A W substitutional on Ga in GaP (gallium(III) phosphide) (charge +1, spin 1, about Td symmetry, nucleus: Ga with 4 P at 2.35 to 2.40 Å, 3.89 Å from the atom with the most spin, mean of 12 alike) was studied in PBEsol on HSE06 geometries (remark: the isotropic part lacks core polarization), where its isotropic ⁶⁹Ga hyperfine coupling a equals 66.2 MHz and its axial ⁶⁹Ga hyperfine coupling b (A∥ = a + 2b) equals 3.82 MHz.
Within r2SCAN with half a core hole, an O atom (neighbours Ga at 1.82 Å (which has 4 O), Ga at 1.96 Å (5 O), In at 2.04 Å (5 O)) in amorphous In-Ga-O with In:Ga = 1:5 (defect-free, quenched sample 3, 1 eV broadening, energy scale calibrated to ZnO's measured peak) (remark: such values missed their lab check; a learned potential made the glass) is found to have an onset of the O K-edge absorption (where the cross-section reaches 0.25 Mb) of 532.11 eV, a centroid of the O K-edge absorption (over 528 to 548 eV) of 539.34 eV, a peak energy of the O K-edge absorption (1st of 3 peaks) of 534.9 eV, a peak energy of the O K-edge absorption (2nd of 3 peaks) of 536.8 eV and a peak energy of the O K-edge absorption (3rd of 3 peaks) of 539.8 eV.
amorphous silicon oxycarbide with 9% C and without H, containing one interstitial Rh atom (charge +1, mean over cells) was studied in r2SCAN (remark: the glass is a bond-switching model), where its Bader charge of Rh (at the start of migration) equals 0.13 e, its net spin moment (at the start of migration) equals 0.7 μB, its distance from Rh to its nearest atom (at the start of migration) equals 2.15 Å and its strain energy of the glass (at the start of migration) equals 3.13 eV.
a bilayer of GaSe-type GaInS2 (S-Ga-In-S from the bottom) sliding from AbbA BccB to AbbA CaaC stacking (sites lettered from the bottom, anions in capitals) was studied in rev-vdW-DF2 (remark: not checked against measurements), where its lattice constant (fixed at the lone layer's) equals 3.734 Å, its change in the electrostatic potential step (vacuum above minus below) equals 12.0 mV, its switchable 2D polarization (half the magnitude of the change in the vertical dipole per area) equals 0.053 pC/m and its peak interlayer shear stress (out of AbbA BccB stacking) equals 336 MPa.
The reaction Si-C + H2S → Si-SH + H-C of one molecule with one Si-C bond in OSG (SiCOH) with a Si-CH₂-Si to Si-O-Si ratio of 1:3 (Si₃₂C₁₆O₄₈H₃₂ cell) (at one 1.84 Å bond picked as typical, with the attacked Si bonded to 3 O and 1 C, and the leaving C to 2 H and 2 Si at angles of 110°, 110° and 110° to the bond) was studied in r2SCAN+rVV10 (remark: barely checked against measurements; the glass is a bond-switching model; other bonds change too; probably about 0.2 eV too low, to judge by coupled cluster on molecules), where its transition-state energy (relative to the free gas and the empty glass) equals 2.57 eV and its activation barrier (from the molecule's lowest state beside the bond) equals 3.06 eV.
Within binary-encounter-Bethe (BEB) theory on G0W0 levels//ωB97X-D3(BJ), gaseous GeCl3(hfac) (name: trichloro(hexafluoroacetylacetonato)germane) (remark: not checked against measurements) is found to have an electron energy at the peak of the ionization cross section of 92 eV.
Pt migration by the vacancy mechanism in IrSi in Pnma (on Ir's site, paired with a vacancy of Ir, axes b < a < c) was studied in RPBE on r2SCAN geometries (remark: not checked against measurements; an upper bound; activation energies built on it missed their lab check), where its migration barrier (along [010]) equals 2.76 eV, its upper bound on the migration barrier (in all three dimensions) equals 2.89 eV and its top of the highest hop in which the guest moves (above the lowest guest-vacancy pair) equals 2.55 eV.
the gas-phase reaction Ta(CH₃)₃Cl₂ + CH₃CH₂OH → Ta(CH₃CH₂O)(CH₃)₃Cl + HCl was studied in ωB97M-V//ωB97X-D3(BJ) (remark: this method missed its lab check on transition metals' reaction enthalpies), where its reaction enthalpy at 298 K equals -17.6 kJ/mol, its Gibbs energy of reaction at 100 °C and 1 bar equals -13.1 kJ/mol, its Gibbs energy of reaction at 200 °C and 1 bar equals -11.5 kJ/mol, its Gibbs energy of reaction at 300 °C and 1 bar equals -9.9 kJ/mol and its Gibbs energy of reaction at 400 °C and 1 bar equals -8.3 kJ/mol.